First-principles data

Task: estimate the TASK result for a near-interface V_P-F defect in an Al2O3/In-terminated InP(001) stack (d = 2.0 Å into InP, measured from interface 1 (Al2O3 on the upper, cation-terminated (001) face of InP)) (remark: one site in one model; a metastable level in HSE06; includes a wider rearrangement of the stack; the same calculation in HSE06 missed its lab check).
Answer: defect transition level (-1/-2) above EV of InP 1.65 eV